DFT results

Sc<sub>3</sub>AuO<sub>6</sub> (#2) | DFT (PBEsol) | ε<sub>∞</sub> (isotropic average) 5.873 | mean long-wavelength refractive index 2.423
NaBaBi (#216) | DFT (PBEsol) (remark: doubtful) | ε<sub>∞</sub> (isotropic average) 7.847 | mean phonon thermal conductivity κ<sub>ph</sub> at a temperature of 300 K 1.677 W m⁻¹ K⁻¹ | Tr(κ<sub>L</sub>)/3 at 300 K with zero isotopic mass variance 1.678 W m⁻¹ K⁻¹ | mean long-wavelength refractive index 2.801